Formula  System  Method  Remark  Result
NH2- and NH-covered beta-phase Si3N4(0001) (6.0 and 6.0 per nm², respectively)  surface N atom (bonded to 2 H and Si, and to Hf of the adsorbate; donating an H bond to N; 0.1 Å above the adsorbate-free surface's top heavy atom; one of 3 alike) beside the adsorbed product of the step Hf-N-H* + AlCl3 → Hf-N-AlCl2* + HCl (earlier: HfCl4 binds at N-H and loses Cl as HCl, then NH3 replaces the grafted group's Cl with NH2, releasing HCl (three times)), coverage 0.67 per nm²  r²SCAN on r²SCAN+rVV10 geometries  the product may have lower forms  ground-state Bader charge of N -1.63 e; Bader atomic charge q(N) in the core-hole final state, hole charge counted -1.41 e; range (max − min) of N 1s shifts over like atoms in the initial-state approximation 0.41 eV
SiO2(101) (α-cristobalite, single SiOH: 4.9 nm⁻²)  N atom (in C9H22N3, which has no bond to the surface; bonded to H and 2 C) of reacted N,N'-diisopropyl-N'',N''-dimethylguanidine (turned into C9H22N3 (with H from the slab, with no bond to the surface)), coverage 0.61 per nm²  r²SCAN on r²SCAN+rVV10 geometries  other products may be lower  ground-state Bader charge of N -1.29 e; Bader atomic charge q(N) in the core-hole final state, hole charge counted -1.22 e; ΔN_Bader of the adsorbate (core-hole state minus ground state, overestimates charge transfer) 0.07